First-principles data

α-cristobalite SiO2(101) with 4.9 single silanols per nm², C atom (in C6H18N3Si; bonded to 3 H and N; one of 6 alike) of the adsorbed product of the step O-H* + SiH(NMe2)3 → O-Si(NMe2)3* + H2, coverage 0.61 per nm² by PBEsol ΔSCF on r²SCAN+rVV10 geometries (remark: not checked against measurements; the product may have lower forms) -> core-level C 1s binding-energy shift (relative to C bonded to 3 H and N in gaseous SiH(NMe2)3) 0.01 eV
o-HfO2 [No. 29], Al_Hf–V_O center, charge +2, spin 1/2, on the O site with 4 Hf at a mean 2.18 Å, about C1 symmetry, nucleus: Hf with 7 O at 2.04 to 2.50 Å, 2.5 Å from the atom with the most spin by HSE (remark: the electron may be partly the host's own) -> net spin on the atom (in its Voronoi cell) -0.005 electrons, net d spin on the atom (in its PAW sphere) -0.005 electrons